Q: What does TASK give for a stack of Al2O3 on GaN(0001) (Al₂O₃/N-polar GaN (0001̄) interface, interface 2) (remark: one small model of the interface; the same calculation in HSE06 missed its lab check)?
A: The valence band offset (VBM of GaN less that of amorphous Al2O3) is 1.27 eV and the conduction band offset (CBM of amorphous Al2O3 less that of GaN) is 1.74 eV.

Q: What does r2SCAN+rVV10 give for a stack of amorphous HfO2 on monolayer MoS2 (int. 2) (remark: one small model of the interface; the same calculation in HSE06 missed its lab check)?
A: The valence band offset (VBM of monolayer MoS2 less that of amorphous HfO2) is 0.51 eV and the conduction band offset (CBM of amorphous HfO2 less that of monolayer MoS2) is 2.18 eV.

Task: estimate the HISS result for a stack of pseudomorphic Al0.5Ga0.5N on GaN(0001) (interface 2, the N face, (000-1), of GaN against Al0.5Ga0.5N) (remark: the alloy is an ordered stand-in; the same calculation in HSE06 missed its lab check).
Answer: valence band offset (VBM of GaN less that of Al0.5Ga0.5N) 0.39 eV

Q: What does HSE06 on r2SCAN+rVV10 geometries give for single-layer HfSe₂ stacked on polar single-layer Ga₂Se₃ with the α-In₂Se₃ structure (1×1 on 1×1 supercell, polar layer strained to match, polarization pointing away from HfSe₂, which sits on the sixfold-coordinated side) (remark: not checked against measurements)?
A: The valence band offset (HfSe2's edge minus the polar layer's) is 0.486 eV, the valence band edge of HfSe2 relative to the vacuum below the polar layer is -4.778 eV, the conduction band offset (HfSe2's edge minus the polar layer's) is -0.288 eV and the conduction band edge of HfSe2 relative to the vacuum below the polar layer is -3.546 eV.

Q: What does DFT-r2SCAN give for a HfO₂/SiO₂ stack on a (001)-oriented silicon substrate, with SiO₂ next to the silicon (interface 3, the second interface of SiO2 with HfO2) (remark: one small model of the interface; the same calculation in HSE06 missed its lab check)?
A: The valence band offset (VBM of amorphous SiO2 less that of amorphous HfO2) is -0.55 eV and the conduction band offset (CBM of amorphous HfO2 less that of amorphous SiO2) is -1.37 eV.

Q: What does TASK give for a stack of amorphous SiO2 on amorphous InGaZnO4 (model 2) (int. 2) (remark: one small model of the interface; the same calculation in HSE06 missed its lab check)?
A: The valence band offset (VBM of amorphous InGaZnO4 less that of amorphous SiO2) is 0.93 eV and the conduction band offset (CBM of amorphous SiO2 less that of amorphous InGaZnO4) is 5.09 eV.

Q: What does DFT-HSE06 give for a stack of amorphous SiO2 on β-Ga2O3(010) (int. 1) (remark: one small model of the interface; this method missed its lab check)?
A: The valence band offset (VBM of β-Ga2O3 less that of amorphous SiO2) is 0.54 eV and the conduction band offset (CBM of amorphous SiO2 less that of β-Ga2O3) is 2.73 eV.

Q: What does DFT-HSE06 give for a stack of SiO2 on Si(001) under 1.5% biaxial tension (int. 1) (remark: one small model of the interface; this method missed its lab check)?
A: The valence band offset (VBM of Si less that of amorphous SiO2) is 3.52 eV and the conduction band offset (CBM of amorphous SiO2 less that of Si) is 3.08 eV.

Q: What does optB86b-vdW give for single-layer PtS₂ stacked on polar single-layer Ga₂S₃ with the α-In₂Se₃ structure (1×1 on 1×1 supercell, polar layer strained to match, polarization pointing away from PtS₂, which sits on the sixfold-coordinated side) (remark: not checked against measurements)?
A: The valence band offset (PtS2's edge minus the polar layer's) is 0.603 eV, the valence band edge of PtS2 relative to the vacuum below the polar layer is -4.759 eV, the conduction band offset (PtS2's edge minus the polar layer's) is 0.482 eV and the conduction band edge of PtS2 relative to the vacuum below the polar layer is -3.135 eV.

Q: What does HSE06 on r2SCAN+rVV10 geometries give for single-layer SnSe₂ stacked on polar single-layer Ga₂Se₃ with the α-In₂Se₃ structure (1×1 on 1×1 supercell, polar layer strained to match, polarization pointing away from SnSe₂, which sits on the sixfold-coordinated side) (remark: not checked against measurements)?
A: The valence band offset (SnSe2's edge minus the polar layer's) is 0.199 eV, the valence band edge of SnSe2 relative to the vacuum below the polar layer is -5.237 eV, the conduction band offset (SnSe2's edge minus the polar layer's) is -0.112 eV and the conduction band edge of SnSe2 relative to the vacuum below the polar layer is -3.754 eV.

Q: What does DFT-r2SCAN give for a stack of Al2O3 on Al0.25Ga0.75N(0001) (Al₂O₃/N-polar Al₀.₂₅Ga₀.₇₅N (0001̄) interface, interface 2) (remark: one small model of the interface; the same calculation in HSE06 missed its lab check)?
A: The valence band offset (VBM of Al0.25Ga0.75N less that of amorphous Al2O3) is 0.76 eV and the conduction band offset (CBM of amorphous Al2O3 less that of Al0.25Ga0.75N) is 0.72 eV.

Task: estimate the rev-vdW-DF2 result for ML WS₂ atop polar ML CuGaP₂Se₆ (commensurate 2×2 on 1×1 cell with the polar layer strained, its dipole moment away from WS₂, contact on the side without Cu) (remark: not checked against measurements).
Answer: valence band offset (WS2's edge minus the polar layer's) -0.052 eV, valence band edge of WS2 relative to the vacuum below the polar layer -5.594 eV, conduction band offset (WS2's edge minus the polar layer's) 0.959 eV and conduction band edge of WS2 relative to the vacuum below the polar layer -3.705 eV

Task: estimate the DFT-r2SCAN result for a stack of SiO2 on the polar faces of 4H-SiC (model 3) (interface 1, the Si face, (0001), of 4H-SiC against SiO2) (remark: one small model of the interface; the same calculation in HSE06 missed its lab check).
Answer: valence band offset (VBM of 4H-SiC less that of amorphous SiO2) 2.08 eV and conduction band offset (CBM of amorphous SiO2 less that of 4H-SiC) 1.68 eV

Q: What does HISS give for a stack of Al2O3 on Ga-terminated GaSb(001) (interface 2, the lower cation-terminated (001) face of GaSb against Al2O3) (remark: one small model of the interface; the same calculation in HSE06 missed its lab check)?
A: The valence band offset (VBM of GaSb less that of amorphous Al2O3) is 4.43 eV and the conduction band offset (CBM of amorphous Al2O3 less that of GaSb) is 1.20 eV.

Task: estimate the TASK result for a stack of HfO2/SiO2 on Si0.5Ge0.5(001) strained to Si (interface 4, the lower (001) face of Si0.5Ge0.5 against SiO2) (remark: one small model of the interface; the alloy is an ordered stand-in; the same calculation in HSE06 missed its lab check).
Answer: valence band offset (VBM of Si0.5Ge0.5 less that of amorphous SiO2) 4.07 eV and conduction band offset (CBM of amorphous SiO2 less that of Si0.5Ge0.5) 3.71 eV

Q: What does TASK give for an a-Al₂O₃/a-InGaZnO₄ stack (int. 1) (remark: one small model of the interface; the same calculation in HSE06 missed its lab check)?
A: The valence band offset (VBM of amorphous InGaZnO4 less that of amorphous Al2O3) is -0.29 eV and the conduction band offset (CBM of amorphous Al2O3 less that of amorphous InGaZnO4) is 3.94 eV.

Q: What does HISS give for a stack of orthorhombic HfO2(100) on amorphous SiO2 (interface 2) (remark: one small model of the interface; the same calculation in HSE06 missed its lab check)?
A: The valence band offset (VBM of orthorhombic HfO2 less that of amorphous SiO2) is 0.45 eV and the conduction band offset (CBM of amorphous SiO2 less that of orthorhombic HfO2) is 1.18 eV.

Q: What does HISS give for a stack of amorphous SiO2 on monolayer MoS2 (int. 1) (remark: one small model of the interface; the same calculation in HSE06 missed its lab check)?
A: The valence band offset (VBM of monolayer MoS2 less that of amorphous SiO2) is 3.33 eV and the conduction band offset (CBM of amorphous SiO2 less that of monolayer MoS2) is 3.07 eV.

Q: What does optB86b-vdW give for ML HfS₂ atop polar ML CuInP₂S₆ ((√3×√3)R30° on (1×1), polar layer strained to fit, with HfS₂ on its Cu-bearing face and its dipole pointing toward that face) (remark: not checked against measurements)?
A: The valence band offset (HfS2's edge minus the polar layer's) is -0.379 eV, the valence band edge of HfS2 relative to the vacuum below the polar layer is -6.940 eV, the conduction band offset (HfS2's edge minus the polar layer's) is -0.679 eV and the conduction band edge of HfS2 relative to the vacuum below the polar layer is -5.756 eV.

Task: estimate the DFT-HSE06 result for a ZrO₂/SiO₂ stack on a (001)-oriented silicon substrate, with SiO₂ next to the silicon (interface 3, the second interface of SiO2 with ZrO2) (remark: one small model of the interface; this method missed its lab check).
Answer: valence band offset (VBM of amorphous SiO2 less that of amorphous ZrO2) -0.55 eV and conduction band offset (CBM of amorphous ZrO2 less that of amorphous SiO2) -1.86 eV

Q: What does HISS give for a stack of SiO2 on Si0.5Ge0.5(001) strained to Si (int. 1) (remark: one small model of the interface; the alloy is an ordered stand-in; the same calculation in HSE06 missed its lab check)?
A: The valence band offset (VBM of Si0.5Ge0.5 less that of amorphous SiO2) is 4.53 eV and the conduction band offset (CBM of amorphous SiO2 less that of Si0.5Ge0.5) is 3.03 eV.

Task: estimate the HISS result for a stack of Al2O3 on cation-terminated In0.5Ga0.5As(001) (interface 2, the lower cation-terminated (001) face of In0.5Ga0.5As against Al2O3) (remark: one small model of the interface; the alloy is an ordered stand-in; the same calculation in HSE06 missed its lab check).
Answer: valence band offset (VBM of In0.5Ga0.5As less that of amorphous Al2O3) 2.41 eV and conduction band offset (CBM of amorphous Al2O3 less that of In0.5Ga0.5As) 3.25 eV

Q: What does HISS give for a stack of Al2O3 on In-terminated InP(001) (interface 1, the upper cation-terminated (001) face of InP against Al2O3) (remark: one small model of the interface; the same calculation in HSE06 missed its lab check)?
A: The valence band offset (VBM of InP less that of amorphous Al2O3) is 2.18 eV and the conduction band offset (CBM of amorphous Al2O3 less that of InP) is 2.63 eV.

Task: estimate the DFT-r2SCAN result for coherent AlAs/GaAs(001) heterostructure with no strain relaxation in AlAs (int. 2) (remark: the same calculation in HSE06 missed its lab check).
Answer: valence band offset (VBM of GaAs less that of AlAs) 0.52 eV